First-principles data

Within hybrid DFT (HSE06), the (111) facet of Ni2B (Fm-3m) (8.3 Å film) is found to have a calculated electronic band gap of 0.00 eV. In experiments on bulk Ni2B (I4/mcm), the band gap is 0 eV (metallic, no gap).

Within DFT (r2SCAN), the point defect V(Sr)^0 in SrSnO3 (P21/m) (30-atom cell) is found to have a total spin moment per cell of 2 μ_B and a largest atomic spin magnetic moment of 0.598 μ_B.

Within hybrid DFT (HSE06), the point defect Sb(S) (site 2 of 2) in Sn2S3Se (C2) (1 in 18) (remark: doubtful: it includes the strain energy of another functional's geometry) is found to have a substitution energy of 1.44 eV.

The (10-11) facet of LiSnAs (R-3m) (7.2 Å film) was studied in DFT (PBEsol), where its electron affinity (EA) equals 3.35 eV.

Co3IrAlGa3 (Pmmm) was studied in DFT (PBEsol), where its calculated electronic band gap equals 0.00 eV.

The point defect O(N) in YZr4N4 (I4/m) (1 in 16) was studied in DFT (PBEsol), where its density of states within about 0.4 eV of the Fermi energy equals 0.349 states/eV per atom.

Within MEAM (force field), Pd3Ni4 (R3m) is found to have a volume per atom of 12.8 Å3/atom.

U2Co2Al (P4/mbm) was studied in hybrid DFT (HSE06), where its density of states within about 0.2 eV of the Fermi energy equals 0.609 states/eV per atom.

MnFeAu4Pd3 (Cm) was studied in TASK, where its calculated electronic band gap equals 0.00 eV.

Within PET-MAD-S 1.6 (machine-learned potential), the (110) facet of Sr4Cu2Al3 (C2/m) (7.8 Å film) is found to have a surface energy σ of 0.71 J m⁻².

Ga9Al6P3As11Te (P1) was studied in hybrid DFT (HSE06), where its calculated max. energy gap near EF equals 1.866 eV and its calculated E_gap (HOMO-LUMO) equals 0.000 eV.

The (110) surface of Ag2Cu7 (I4/mmm) (3.9 Å film) was studied in MEAM (force field), where its surface energy σ equals 1.17 J m⁻².

Within r²SCAN+SOC, the point defect v(V)^0 in VMo7 (R-3m) (32-atom cell) is found to have a density of states within about 0.4 eV of the Fermi energy of 0.581 states/eV per atom.

Within hybrid DFT (HSE06), Cs2SnCl4I2 (I4/mmm) is found to have a harmonic average of the effective mass of holes over crystal directions of 1.321 mₑ.

The (110) facet of MnAgAl2 (P4/mmm) (7.9 Å film) was studied in DFT (PBEsol), where its net magnetic moment μ equals 0.68 μB/atom.

ZrTa2Al4 (I4/mmm) was studied in DFT (PBEsol), where its lowest Γ-point phonon frequency excluding acoustic modes (imaginary reported as negative) equals 105.3 cm-1.

Within PBEsol+DMFT, NbCr2S6 (C2/m) is found to have a largest screened d-shell local moment in the paramagnetic phase of 2.698 μ_B and a largest equal-time local magnetic moment of any d shell of 3.036 μ_B.

Fe6Pt2PdNi (P4mm) was studied in PBEsol+DMFT, where its largest screened d-shell local moment in the paramagnetic phase equals 2.734 μ_B and its largest equal-time local magnetic moment of any d shell equals 2.899 μ_B.

Within DFT (r2SCAN), a neutral O vacancy (site 7 of 7) in MgZn6O7 (Cm) (28-atom cell, from the pure elements) is found to have a defect formation energy of 5.12 eV.

AgAs2 (P21/c) was studied in sX-LDA, where its calculated lowest direct bandgap equals 1.007 eV.

SrAu4In (F-43m) was studied in SCAN, where its spectral reflectance at 589 nm equals 66.52 %, its n at 589 nm equals 2.013, its optical extinction coefficient at a wavelength of 589 nm equals 3.869, its n at 193 nm equals 1.328 and its optical extinction coefficient at a wavelength of 193 nm equals 1.525.

Within BLYP, the point defect Sr(La) in La2BiS (R-3m) (1 in 14) (remark: doubtful: it includes the strain energy of another functional's geometry) is found to have a substitution energy of -0.11 eV.

Within HSEsol, the (010) facet of BeHg4Te5 (Cm) (4.5 Å film) is found to have a calculated lowest direct bandgap of 2.186 eV.

Ta2MoSi2 (P4/mbm) was studied in hybrid DFT (HSE06), where its density of states within about 0.2 eV of the Fermi energy equals 0.417 states/eV per atom.

The point defect Sn(Nb) (site 1 of 2) in Ta3Nb2V2N7 (P3m1) (12.5% Sn) was studied in hybrid DFT (HSE06) (remark: doubtful), where its total spin moment per cell equals 0.000 μ_B and its largest atomic spin magnetic moment equals 0.001 μ_B.

A sheet of InSbSe (Pm) (1 layer) was studied in HSE06+BSE, where its binding energy of the first direct exciton equals 0.622 eV and its first bright exciton energy EX equals 1.811 eV.

Within DFT (PBEsol), a neutral In vacancy in Ti3InS6 (R-3) (40-atom cell, from the pure elements) is found to have a defect formation energy of 0.58 eV.

K2NaLiTe2 (P-4m2) was studied in DFT (r2SCAN) (remark: doubtful), where its harmonic average of the effective mass of holes over crystal directions equals 0.773 mₑ.

Within HSE06@PBE, the (110) surface of anatase-type ZrO2 (I41/amd) (7.1 Å film) is found to have an electron affinity (EA) of 1.91 eV. In experiments on ZrO2 (phase not stated), the electron affinity is 2.5 eV.

Ba2Pt6AlP (R-3m) was studied in DFT (r2SCAN), where its volume per atom equals 21.1 Å3/atom.

The point defect Ni(Co) in TiCo2Al5 (I4/mmm) (1 in 8) was studied in DFT (r2SCAN), where its cell parameter a equals 3.883 Å, its c lattice constant equals 14.35 Å, its average of the 12 shortest interatomic distances from the doping site equals 2.559 Å and its ΔV_atom/V_atom equals 0.077 %.

Within r²SCAN+rVV10, the (100) facet of NbSn2 (I4/mcm) (10.3 Å film) is found to have a work function Φ of 4.68 eV.